With DD-PBE0 on HSE06 geometries, we obtain for a pair made of a substitutional C impurity at the N site and a substitutional Ti impurity at the Al site in wurtzite aluminum nitride [P6₃mc] (charge -1, spin 1/2, about Cs symmetry, nucleus: Al with 1 C at 1.89 Å and 3 N at 1.90 to 1.91 Å, 3.14 Å from the atom with the most spin, mean of 2 alike) (remark: the isotropic part lacks core polarization) a ²⁷Al isotropic hyperfine coupling constant of 6.79 MHz and an axial part b of the aluminum-27 hyperfine interaction (A∥ = A_iso + 2b) of 1.02 MHz.
With HSE, we obtain for a pair made of a substitutional Al impurity at the Hf site and a substitutional La impurity at the Hf site in monoclinic hafnium oxide [P2₁/c] (charge -1, spin 1/2, about C1 symmetry, nucleus: O with 1 O at 2.11 Å and 3 Hf at 2.12 to 2.15 Å, 2.11 Å from the atom with the most spin) (remark: this charge is never the stable one) a ¹⁷O isotropic hyperfine coupling constant of -76.2 MHz, an A_dip(¹⁷O) (A∥ = A_iso + 2A_dip) of -79.5 MHz, a ¹⁷O nuclear quadrupole coupling e²Qq/h of -6.61 MHz, a ηQ of 0.22, a net spin within the atom's Voronoi cell of 0.480 electrons and a net s-electron spin within the atom's projector augmented-wave sphere of 0.012 electrons.
With optB88-vdW//rev-vdW-DF2, we obtain for the reaction Cu(hfac)(cod)* + O* → Cu(hfac)* + cyclo[CH(O)CH2CH2CHCHCH2CH2CH]* on Cu(111) (cod: 1,5-cyclooctadiene, hfac: hexafluoroacetylacetonate) (remark: this method puts whole depositions too far uphill) a reaction energy E_rxn, non-interacting separate adsorbates of 0.28 eV.
Calculations on the band of the antisymmetric Hf-Cl stretch of Cl bonded to Hf (one mode per cell) at the reacting site after the step O-H* + HfCl4 → O-HfCl3* + HCl on Si(100)-2×1 saturated with one OH and one H per dimer (OH groups aligned on one side of the row) (1.2 nm² supercell) with GGA-PBEsol (remark: not checked against measurements; the product may have lower forms; less sure, as it couples to atoms that were held; rough, from few k-points) yield an infrared intensity per cell, sum of the two in-plane polarizations of 150 km/mol.
Calculations on gaseous CuH(dmap) (name: (1-dimethylamino-2-propoxo)hydridocopper) with G0W0@ωB97X-D3(BJ)//ωB97X-D3(BJ) (remark: not checked against measurements) yield a binding energy of occupied level 31, counted from the highest, with levels of like energy grouped of 16.4 eV, a binding energy of occupied level 32, counted from the highest, with levels of like energy grouped of 17.1 eV, a binding energy of occupied level 33, counted from the highest, with levels of like energy grouped of 17.2 eV, a binding energy of occupied level 34, counted from the highest, with levels of like energy grouped of 18.9 eV, a binding energy of occupied level 35, counted from the highest, with levels of like energy grouped of 20.7 eV and a binding energy of occupied level 36, counted from the highest, with levels of like energy grouped of 22.9 eV.
With HSE, we obtain for a substitutional P impurity at the O site in beta-gallium oxide (O site, CN = 3 (Ga), d_avg = 1.91 Å, M = 0 μB (q = +3), 1 μB (q = +2), metastable at q = +3) (remark: it has rearranged away from the named sites; one charge is never the lowest (negative U); the host also self-traps holes; such barriers missed their lab check, and real ones can be far lower) a classical hole-capture energy barrier from the crossing of the configuration-coordinate curves, initial charge +2 of 0.07 eV.
Calculations on a ZrSSe (S-Zr-Se from the bottom) on SnS₂ bilayer in AbC BcA stacking (stacking sequence read from the bottom up, capital letters denote anions, lattice-matched by strain) with rev-vdW-DF2 (remark: not checked against measurements) yield a calculated band gap of 0.4 eV.
With r2SCAN+rVV10, we obtain for Te on Se's site in orthorhombic Sb2Se3 [Pnma] (on the 4c site with 3 Sb neighbours at a mean 2.87 Å) a r_min(Te–Se), charge state q = +2 of 2.61 Å and a Te off-site displacement, q = +2 of 0.71 Å.
With PBEsol + non-self-consistent spin-orbit coupling on rescaled r2SCAN geometries, we obtain for a self-supporting film (orientation (100), thickness 0.67 nm) of tantalum carbide [Fm-3m] (number of atomic layers N = 3) a density of states at the Fermi level of 0.326 states/(eV atom).
Calculations on oxygen vacancy (V_O) in amorphous indium gallium tin oxide with In:Ga:Sn = 4:1:1 (3-site average, 3 In + 1 Ga around O) with HSE (remark: a learned potential made the glass; not checked against measurements; the RPA puts such levels lower in energy; leaves out sites that trap nothing; some of its traps are shallow in r2SCAN, and may ionise in a larger cell) yield a transition level ε(2+/0) measured down from the CBM of -0.66 eV, an energy separation EC − ET for the +2/0 transition, each charge state having made any downhill hop of -1.01 eV and an ε(+2/0) below the CBM, with both charge states at the same site of -0.35 eV.
Calculations on V_O near the a-SiO₂/β-Ga₂O₃(010) interface (0.9 Å into β-Ga₂O₃ from interface 1, site bonded to 3 Ga) with HISS (remark: one site in one model; the same calculation in HSE06 missed its lab check) yield a thermodynamic transition level ε(+2/0) relative to the β-Ga₂O₃ VBM of 3.58 eV.
With r²SCAN, we obtain for Pd migration by the interstitial mechanism in TiTaN2 [I41/amd] (an ordered alloy) (remark: not checked against measurements) an Em along [010] of 0.86 eV, a 3D migration barrier of 0.93 eV and a dissolution energy of Pd at the rate-limiting saddle point (reference: bulk palladium) of 9.41 eV.